When a neutral C-site vacancy (site 1 of 3) in a sheet of Pb3Si2C3 (32-atom supercell) is calculated with DFT-PBE (remark: doubtful), the E_vac − EF is 4.09 eV.
When the (11-20) surface of NiAl3 (space group R-3m) (4.3 Å film) is calculated with DFT-PBE, the E_vac − EF is 4.38 eV.
When a two-dimensional crystal of TaMoS4 (space group Pm, #6) (1-layer) is calculated with PBE+D3(BJ), the E_vac − EF is 5.92 eV.
When Cl at the Se position (site 3 of 3) in a sheet of Ta2PdSe6 (dopant: Cl, 8.33%) is calculated with optB88-vdW, the E_vac − EF is 4.89 eV.
When a (11-20)-oriented surface of Hf3ZrN4 (space group R-3m, #166) (8.0 Å thick) is calculated with DFT (LDA), the E_vac − EF is 3.29 eV.
When a (010) film of Zr3RuW2Si3 (about 12 Å thick ({10-10} on the underlying hexagonal axes), with Ti for the outermost Si) is calculated with DFT-PBE, the E_vac − EF is 3.62 eV.
We ran PBE+D3(BJ) on a two-dimensional crystal of TlGaGe2Te2 (space group R3m, #160) (thickness of 2 layers) (remark: doubtful) and found that its E_vac − EF is 4.99 eV.
We ran rev-vdW-DF2 on a two-dimensional crystal of PbSnSe3 (space group P3m1, #156) (thickness of 2 layers) (remark: doubtful) and found that its E_vac − EF is 5.86 eV.
Measurements on the (111) surface of Ni (Fm-3m) find a work function of 5.22 eV (fcc, single crystal, (111) face, thermionic emission). We ran DFT-PBE on the (111) surface of Ni (space group Fm-3m) (9.9 Å film) and found that its E_vac − EF is 5.00 eV.
When a (11-20)-oriented surface of Ti3NbCN3 (space group R3m, #160) (7.6 Å thick) is calculated with DFT-r2SCAN, the E_vac − EF is 3.24 eV.
Measurements on TiSi2 (Fddd) find a work function of 4.1 eV. When a (010)-oriented surface of C54 TiSi2 (space group Fddd, #70) (4.1 Å thick) is calculated with DFT (LDA), the E_vac − EF is 4.62 eV.
When a (110)-oriented surface of Ru2CoNi (space group Pmmm, #47) (8.4 Å thick) is calculated with DFT-PBE, the E_vac − EF is 4.94 eV.
When a (11-20)-oriented surface of VNbC2 (space group P-6m2, #187) (7.6 Å thick) is calculated with DFT-r2SCAN, the E_vac − EF is 3.80 eV.
We ran DFT (LDA) on a (11-20)-oriented surface of TiMoN2 (space group P-6m2, #187) (7.1 Å thick) and found that its E_vac − EF is 4.32 eV.
We ran r²SCAN+rVV10 on a sheet of TiPtSe2Te2 (space group Pm) (1 layer) (remark: doubtful) and found that its E_vac − EF is 5.02 eV.
When a (001)-oriented surface of Ta2TiC3 (space group Immm, #71) (4.7 Å thick) is calculated with DFT-PBEsol, the E_vac − EF is 4.24 eV.
When a (100) film of WMoSi4 (about 8 Å thick ({001} on the underlying tetragonal axes)) is calculated with PW91, the E_vac − EF is 4.57 eV.
When a (010)-oriented surface of YTaSi2 (space group Pmc2_1, #26) (10.6 Å thick) is calculated with DFT-PBE, the E_vac − EF is 3.29 eV.
When a (11-20)-oriented surface of ScCu2N2Cl (space group P-6m2, #187) (6.3 Å thick) is calculated with DFT-r2SCAN, the E_vac − EF is 4.69 eV.
We ran DFT-PBE on a two-dimensional crystal of PbTiTe3 (space group R3m, #160) (1-layer) (remark: doubtful) and found that its E_vac − EF is 4.24 eV.
We ran DFT-PBEsol on a (11-20)-cut slab of TaC (thickness ≈ 8 Å, W substituted for the outermost Ta) and found that its E_vac − EF is 4.65 eV.
When the (110) surface of SnGeTe2 (space group P4/mmm) (9.1 Å film) is calculated with DFT-PBEsol (remark: doubtful), the E_vac − EF is 4.03 eV.
When a (10-10)-oriented surface of C14 SrMg2 (space group P6_3/mmc, #194) (16.7 Å thick) is calculated with DFT-PBEsol, the E_vac − EF is 2.85 eV.
When a (100)-oriented surface of AuCu (space group Pmmn, #59) (7.0 Å thick) is calculated with DFT (LDA), the E_vac − EF is 5.16 eV.